First-principles data

[rev-vdW-DF2//r²SCAN+rVV10] α-cristobalite SiO₂(101) with a single-silanol surface concentration of 4.9 × 10¹⁴ cm⁻², reaction O-H* + SiH2(NHtBu)2 → O-SiH(NHtBu)2* + H2 (first ligand exchange), A_cell = 1.63 nm² (remark: r2SCAN+rVV10 missed its lab check on barriers): activation barrier (from the adsorbed state) = 1.47 eV, transition-state energy (relative to the separated reactants) = 0.32 eV, reverse barrier (from the adsorbed products) = 2.36 eV, overall barrier (largest rise from any state to a later one, desorption included) = 1.47 eV
[r²SCAN+rVV10] Si(111) with one H on each top Si atom, etch step (*Si)2SiCl2 + Cl(g) → (*Si)SiCl3 + *Si• (Cl• breaking the Si-Si back bond; once the site has reacted with 1 HCl), 1.15 nm² slab cell (remark: this method missed its lab check on barriers; no saddle was found; semilocal DFT tends to lower or remove radicals' barriers; the path was followed in a higher electronic state): activation barrier (from the start of the path) = 0.00 eV